Calculated properties

We ran HSE06 on r²SCAN geometries on a Ga atom (bonded to 4 O; 3.35 Å from the defect) at an O vacancy holding one H (charge -1; as H on metal; the missing O was bonded to 2 In and 1 Zn; nearest metals In at 1.9 Å, Zn at 2.2 Å, In at 2.2 Å, Ga at 3.3 Å and Ga at 3.6 Å) in amorphous InGaZnO4 (a-InGaZnO4) (remark: such values missed their lab check; a learned potential made the glass; it may ionize in a larger cell; metals trap two of the electrons, and in HSE06 such forms are almost never as stable as charge +1; includes a lasting rearrangement of the glass) and found that its quadrupole coupling C_Q of ⁷¹Ga is -11.8 MHz.